DFT results

C14H8Se2 (Pbca, no. 61) (pressure: 1 GPa) was studied in HISS, where its effective mass of electrons equals 1.82 m₀.
HgCd4S5 (I-4, no. 82) was studied in HSE06, where its effective mass of electrons equals 0.15 m₀.
Sn3O4 (P2_1/c, no. 14) (+0.75% strain applied along the [001] axis) was studied in AK13, where its effective mass of electrons equals 0.65 m₀.
Within r²SCAN+D4, C16H8F4I2N2O2 (P-1) is found to have an effective mass of electrons of 1.59 m₀.
Within PBEsol, BaBi2S4 (Cmcm, no. 63) is found to have an effective mass of electrons of 0.25 m₀.
Lu2Si2O7 (C2/m, no. 12) (pressure: 4.5 GPa) was studied in r2SCAN, where its effective mass of electrons equals 0.49 m₀.
Within PBEsol, BaNa2GeSSe3 (P1) is found to have an effective mass of electrons of 0.44 m₀.
Within PBEsol, LaSO (Cmce, no. 64) (biaxially strained by -3.6% in the (010) plane) is found to have an effective mass of electrons of 0.65 m₀.
Within PBEsol, LaTaO4 (Pbca, no. 61) (biaxially strained by -2.4% in the (001) plane) is found to have an effective mass of electrons of 0.55 m₀.
InF (Fm-3m) was studied in LDA, where its effective mass of electrons equals 0.10 m₀.
Within MGGAC, CuTaF6 (P4_2/mcm, no. 132) is found to have an effective mass of electrons of 2.68 m₀.
Within r²SCAN+D3(BJ), CB4Cl6O (R3m) (at 1 GPa) (remark: doubtful) is found to have an effective mass of electrons of 1.93 m₀.
Within r²SCAN+D3(BJ), BNH2 (P4_32_12, no. 96) (pressure: 1 GPa) is found to have an effective mass of electrons of 1.49 m₀.
Within PBEsol, AlB4N5 (I-4m2, no. 119) ((100) plane strained biaxially by -1.5%, remaining dimensions unchanged) is found to have an effective mass of electrons of 0.50 m₀.
Experimentally, ZnS (phase not stated) at ambient pressure has an electron mass of 0.27 m_e. Within PBEsol, ZnS (P6_3mc, no. 186) (pressure: 2.5 GPa) is found to have an effective mass of electrons of 0.17 m₀.
C2H8N4O3 (P21/c) (at 0.5 GPa) was studied in rVV10, where its effective mass of electrons equals 1.60 m₀.
Within PBEsol, Bi2TeO6 (Cmce, no. 64) (pressure: 6 GPa) is found to have an effective mass of electrons of 0.46 m₀.
weberite-type Na2NiCrF7 was studied in r2SCAN, where its effective mass of electrons equals 2.45 m₀.
C18H14O2S2 (P-1, no. 2) (pressure: 4 GPa) was studied in rev-vdW-DF2 (remark: doubtful), where its effective mass of electrons equals 0.90 m₀.
Within HSE06, zinc-blende BeSe (F-43m) (-3% biaxial strain in the (111) plane) is found to have an effective mass of electrons of 0.33 m₀.
Mo3S4Se2 (Cm) (at 4 GPa) was studied in rev-vdW-DF2 (remark: doubtful), where its effective mass of electrons equals 0.56 m₀.
Sn2PtS4Se2 (C2/m, no. 12) was studied in LDA, where its effective mass of electrons equals 0.32 m₀.
Within HSE06, alpha-NiMoO4 (biaxially strained by +1.6% in the (001) plane) (remark: doubtful) is found to have an effective mass of electrons of 3.87 m₀.
In experiments on Ne (solid, Fm-3m) at ambient pressure, the electron mass is 0.5 m_e (from Wannier series of Xe impurity, impurity exciton spectra). Within r²SCAN+D3(BJ), Ne (Im-3m, no. 229) (pressure: 2 GPa) is found to have an effective mass of electrons of 0.72 m₀.